First-principles data

compound & symmetry & system & functional & remark & result \\
\hline
PtTe & R$\bar{3}$m, no. 166 & +1.5% [11$\bar{2}$0]/[1$\bar{1}$00] shear strain & vdW-DF-C09 & - & near-Fermi-level density of states (DOS, window half-width ≈ 0.2 eV) 0.464 states/eV per atom; mean Fermi velocity ⟨v$_F$⟩ 8.030 10⁵ m/s \\
TaPt & Pmma, no. 51 & - & LDA (VWN) & - & near-Fermi-level density of states (DOS, window half-width ≈ 0.2 eV) 0.804 states/eV per atom; mean Fermi velocity ⟨v$_F$⟩ 3.987 10⁵ m/s \\
niggliite (PtSn) & - & (11$\bar{2}$0) in-plane biaxial strain of +0.75% & DFT-PBEsol & - & near-Fermi-level density of states (DOS, window half-width ≈ 0.2 eV) 0.373 states/eV per atom; mean Fermi velocity ⟨v$_F$⟩ 9.508 10⁵ m/s; total energy per atom referenced to zero strain 1.158 meV/atom; average in-plane normal stress (+ tensile, − compressive) 1.442 GPa \\
MgCeRu$_2$P$_2$ & P$\bar{3}$m1, no. 164 & - & DFT-r2SCAN & - & near-Fermi-level density of states (DOS, window half-width ≈ 0.2 eV) 0.782 states/eV per atom \\
Pt$_2$Se$_3$ & R$\bar{3}$m, no. 166 & -3% biaxial strain parallel to (0001), zero out-of-plane strain & BEEF-vdW & - & near-Fermi-level density of states (DOS, window half-width ≈ 0.2 eV) 0.271 states/eV per atom; total energy per atom referenced to zero strain 24.12 meV/atom; average in-plane normal stress (+ tensile, − compressive) -6.127 GPa \\
ε-trinickel nitride & - & - & vdW-DF3-opt2 & - & near-Fermi-level density of states (DOS, window half-width ≈ 0.2 eV) 0.606 states/eV per atom \\
ZrMoS$_2$Te$_2$ & P$\bar{6}$m2, no. 187 & - & SOGGA & - & near-Fermi-level density of states (DOS, window half-width ≈ 0.2 eV) 0.601 states/eV per atom \\
PdInSb$_4$ & P4/mmm, no. 123 & - & HSEsol & - & near-Fermi-level density of states (DOS, window half-width ≈ 0.2 eV) 0.386 states/eV per atom \\
V$_2$MoSeTe$_5$ & Cm, no. 8 & - & rVV10 & - & near-Fermi-level density of states (DOS, window half-width ≈ 0.2 eV) 0.690 states/eV per atom; spin polarisation of the electronic states near the Fermi level -43.71 %; largest on-site spin moment 0.661 μ_B \\
Pb3Ge5 & R3m & on the lattice of Sn3Ge5 & DFT-r2SCAN & - & near-Fermi-level density of states (DOS, window half-width ≈ 0.2 eV) 0.194 states/eV per atom \\
SbPTe & P4/nmm, no. 129 & - & rev-vdW-DF2 & doubtful & near-Fermi-level density of states (DOS, window half-width ≈ 0.2 eV) 0.599 states/eV per atom \\
ZrPtAl & P-62m & -3% uniaxial strain along [1-100] & DFT-r2SCAN & doubtful: the average over energy may be far from the value at the Fermi level itself, and can even change the other way & near-Fermi-level density of states (DOS, window half-width ≈ 0.2 eV) 0.617 states/eV per atom \\
CrCo$_2$Ge & P4/mmm, no. 123 & - & PBEsol+SOC & - & near-Fermi-level density of states (DOS, window half-width ≈ 0.2 eV) 0.504 states/eV per atom; largest on-site spin moment 2.065 μ_B; largest absolute orbital contribution to an atom's magnetic moment 0.020 μ_B \\
LuMn$_2$Sn$_2$ & I4/mmm, no. 139 & - & DFT-HSE06 & not the ground state & near-Fermi-level density of states (DOS, window half-width ≈ 0.2 eV) 0.519 states/eV per atom; largest on-site spin moment 4.392 μ_B \\
HfTe & P4/nmm, no. 129 & (001) in-plane biaxial strain of +3.6% & r²SCAN+D3(BJ) & - & near-Fermi-level density of states (DOS, window half-width ≈ 0.2 eV) 0.535 states/eV per atom; mean Fermi velocity ⟨v$_F$⟩ 3.118 10⁵ m/s; total energy per atom referenced to zero strain 40.75 meV/atom; average in-plane normal stress (+ tensile, − compressive) 7.048 GPa \\
Ti$_5$C$_4$N & Immm, no. 71 & +2.25% biaxial strain parallel to (010), zero out-of-plane strain & OFR2 & - & near-Fermi-level density of states (DOS, window half-width ≈ 0.2 eV) 0.204 states/eV per atom \\
Nb3GaN & Cmcm & +0.8% biaxial strain in the (001) plane & DFT-PBEsol & - & near-Fermi-level density of states (DOS, window half-width ≈ 0.2 eV) 0.496 states/eV per atom; total energy per atom referenced to zero strain 2.118 meV/atom; average in-plane normal stress (+ tensile, − compressive) 2.992 GPa \\
Ti$_2$TaSn & P4$_2$/mmc, no. 131 & (001) in-plane biaxial strain of +1% & DFT-HSE06 & - & near-Fermi-level density of states (DOS, window half-width ≈ 0.2 eV) 1.325 states/eV per atom; total energy per atom referenced to zero strain 2.477 meV/atom; average in-plane normal stress (+ tensile, − compressive) 2.075 GPa \\
CuPd5Cd2 & I4/mmm & on the lattice of AgPd5Cd2 & MVS & - & near-Fermi-level density of states (DOS, window half-width ≈ 0.2 eV) 0.561 states/eV per atom \\
Ta$_2$MoOs & Fm$\bar{3}$m, no. 225 & - & rSCAN & - & near-Fermi-level density of states (DOS, window half-width ≈ 0.2 eV) 0.236 states/eV per atom; mean Fermi velocity ⟨v$_F$⟩ 5.264 10⁵ m/s \\
MnCo$_4$Fe$_4$ & I4/mmm, no. 139 & - & DFT-HSE06 & - & near-Fermi-level density of states (DOS, window half-width ≈ 0.2 eV) 0.353 states/eV per atom; spin polarisation of the electronic states near the Fermi level -35.76 %; largest on-site spin moment 3.931 μ_B \\
Y$_2$Sc$_2$Ge$_2$N & I4/mmm, no. 139 & - & optB88-vdW & - & near-Fermi-level density of states (DOS, window half-width ≈ 0.2 eV) 0.816 states/eV per atom \\
NbPd$_2$ & Immm, no. 71 & +3% strain along [100], no Poisson relaxation & r²SCAN+D3(BJ)-ATM+SOC & - & near-Fermi-level density of states (DOS, window half-width ≈ 0.2 eV) 0.612 states/eV per atom; mean Fermi velocity ⟨v$_F$⟩ 5.169 10⁵ m/s \\
NbW$_3$Mo & Fmm2, no. 42 & pressure: 4 GPa & MS-PBEl & - & near-Fermi-level density of states (DOS, window half-width ≈ 0.2 eV) 0.432 states/eV per atom \\